Bi3GaHf2 [#115], (001) plane strained biaxially by -1.5%
functional: DFT-r2SCAN
lowest optical phonon at the zone centre (negative if imaginary): 60.60 cm⁻¹

GeNiPd [#129], +1% axial strain in the [110] direction
functional: PET-OMat-S (machine-learned potential)
lowest optical phonon at the zone centre (negative if imaginary): 90.79 cm⁻¹

S2Zr [#186], (0001) plane strained biaxially by -1.5%
functional: r²SCAN+D3(BJ)
lowest optical phonon at the zone centre (negative if imaginary): 24.09 cm⁻¹

AgAlSiS4 [I-4], +1% biaxial strain in the (001) plane
functional: r²SCAN+D4
lowest optical phonon at the zone centre (negative if imaginary): 65.03 cm⁻¹
mean electronic relative permittivity: 4.983
long-wavelength refractive index (mean over directions): 2.232
birefringence (extraordinary less ordinary index): -0.027

hexagonal FeInO3, pressurized to 12 GPa
functional: HSE12s
remark: not the ground state
lowest optical phonon at the zone centre (negative if imaginary): 85.40 cm⁻¹

Fe6GeZn [#123], +1.6% biaxial (001) strain at constant perpendicular cell length
functional: DFT-PBEsol
lowest optical phonon at the zone centre (negative if imaginary): 151.4 cm⁻¹

SrPbSO6 [P312]
functional: DFT-HSE06
lowest optical phonon at the zone centre (negative if imaginary): 84.06 cm⁻¹

BaMgPt2Si [#119]
functional: DFT-HSE06
lowest optical phonon at the zone centre (negative if imaginary): 69.81 cm⁻¹

Ga2InSb3 [#44]
functional: DFT-PBEsol
lowest optical phonon at the zone centre (negative if imaginary): 43.20 cm⁻¹
mean lattice thermal conductivity at 300 K: 13.05 W/(m K)
mean lattice thermal conductivity at 300 K with a single isotope of each element: 13.17 W/(m K)

In3NiPd2 [#164]
functional: DFT-HSE06
lowest optical phonon at the zone centre (negative if imaginary): 60.73 cm⁻¹

BiO4V [#88], with the lattice vectors of YVO4
functional: DFT-PBEsol
lowest optical phonon at the zone centre (negative if imaginary): 95.62 cm⁻¹

Al3CuSn2Zr3 [#189]
functional: DFT-PBEsol
lowest optical phonon at the zone centre (negative if imaginary): 100.1 cm⁻¹

CaCd2O3 [P-3m1]
functional: DFT-r2SCAN
lowest optical phonon at the zone centre (negative if imaginary): 94.18 cm⁻¹
mean lattice thermal conductivity at 300 K: 7.198 W/(m K)
lattice thermal conductivity across the c axis at 300 K: 7.817 W/(m K)
lattice thermal conductivity along the c axis at 300 K: 5.961 W/(m K)
mean lattice thermal conductivity at 300 K with a single isotope of each element: 7.301 W/(m K)

ClHTeZr [#160]
functional: SevenNet-0+D3(BJ) (machine-learned potential)
lowest optical phonon at the zone centre (negative if imaginary): 91.05 cm⁻¹

clausthalite (PbSe), -3.6% strain along [111], no Poisson relaxation
functional: N12
lowest optical phonon at the zone centre (negative if imaginary): 35.86 cm⁻¹

AsLi2S4Zn [#121]
functional: PET-OMAD-S (machine-learned potential)
lowest optical phonon at the zone centre (negative if imaginary): 78.97 cm⁻¹

F2Hg [#62]
functional: DFT-r2SCAN
lowest optical phonon at the zone centre (negative if imaginary): 39.02 cm⁻¹

InPt2Zn [#25], +1% biaxial (010) strain at constant perpendicular cell length
functional: DFT-r2SCAN
lowest optical phonon at the zone centre (negative if imaginary): 45.87 cm⁻¹

ordered Mg0.2Zn0.8Se [#82]
functional: r²SCAN+D3(BJ)-ATM
lowest optical phonon at the zone centre (negative if imaginary): 75.85 cm⁻¹
mean electronic relative permittivity: 5.872
long-wavelength refractive index (mean over directions): 2.423
birefringence (extraordinary less ordinary index): -0.001

VCrNi8 [P4/m], -2.4% biaxial strain in the (001) plane
functional: DFT-r2SCAN
lowest optical phonon at the zone centre (negative if imaginary): 174.9 cm⁻¹

Ag2NaSe2Tl [#164]
functional: DFT-PBEsol
lowest optical phonon at the zone centre (negative if imaginary): 39.49 cm⁻¹

AgSe2Y [#10]
functional: DFT-r2SCAN
lowest optical phonon at the zone centre (negative if imaginary): 48.13 cm⁻¹
mean lattice thermal conductivity at 300 K: 0.729 W/(m K)
mean lattice thermal conductivity at 300 K with a single isotope of each element: 0.731 W/(m K)

ordered Ga0.25Al0.75N [#156], pressurized to 5 GPa
functional: DFT-r2SCAN
lowest optical phonon at the zone centre (negative if imaginary): 130.3 cm⁻¹
mean lattice thermal conductivity at 300 K: 179.2 W/(m K)
lattice thermal conductivity across the c axis at 300 K: 220.5 W/(m K)
lattice thermal conductivity along the c axis at 300 K: 96.45 W/(m K)
mean lattice thermal conductivity at 300 K with a single isotope of each element: 187.1 W/(m K)

Cu2Ni [#164]
functional: DFT-r2SCAN
lowest optical phonon at the zone centre (negative if imaginary): 107.5 cm⁻¹

BaLaSr2 [#123]
functional: BLYP
remark: doubtful: it relaxed to a cell whose proportions differ from the given one's by over 8%
lowest optical phonon at the zone centre (negative if imaginary): 51.27 cm⁻¹

AlGa2NP2 [#8]
functional: DFT (LDA)
lowest optical phonon at the zone centre (negative if imaginary): 109.1 cm⁻¹

BiBr3 [C2/m], +1% biaxial strain in the (001) plane
functional: rVV10
lowest optical phonon at the zone centre (negative if imaginary): 32.64 cm⁻¹

rutile HfO2 [P42/mnm]
functional: DFT-PBEsol
lowest optical phonon at the zone centre (negative if imaginary): 96.33 cm⁻¹
mean lattice thermal conductivity at 300 K: 24.61 W/(m K)
lattice thermal conductivity across the c axis at 300 K: 20.96 W/(m K)
lattice thermal conductivity along the c axis at 300 K: 31.90 W/(m K)
mean lattice thermal conductivity at 300 K with a single isotope of each element: 24.74 W/(m K)
measured: HfO2 (monoclinic, P21/c): thermal conductivity = 1.14 W/(m K); HfO2 (phase not stated): thermal conductivity = 1.14 W/(m K) (298 to 698 K), thermal conductivity = 1.73 W/(m K) (ceramic)

BiInO4 [#65], (001) plane strained biaxially by +1.5%
functional: SevenNet-l3i5 (machine-learned potential)
lowest optical phonon at the zone centre (negative if imaginary): 93.62 cm⁻¹

LuN2OTa [#46], with the lattice vectors of LaTaN2O
functional: DFT-r2SCAN
lowest optical phonon at the zone centre (negative if imaginary): 58.88 cm⁻¹
mean electronic relative permittivity: 7.785
long-wavelength refractive index (mean over directions): 2.790

VMnIrNi [Pmmm], -1% uniaxial strain along [100]
functional: MACE-MPA-0 (machine-learned potential)
lowest optical phonon at the zone centre (negative if imaginary): 143.9 cm⁻¹

O8Sr3Ta2 [#166]
functional: DFT-PBEsol
lowest optical phonon at the zone centre (negative if imaginary): -104.5 cm⁻¹
mean electronic relative permittivity: 3.618
long-wavelength refractive index (mean over directions): 1.902
birefringence (extraordinary less ordinary index): 0.038